Calculated properties

When the (110) surface of TiW6 [C2/m] (13.0 Å film) is calculated with DFT-PBEsol, the density of states within about 0.2 eV of the Fermi level is 0.718 states/eV per atom. When RbYCdAs<sub>2</sub>(010) surface [Cmc2<sub>1</sub>, orthorhombic] (15.0 Å thick) is calculated with PBE0@PBE, the ionization energy is 4.16 eV.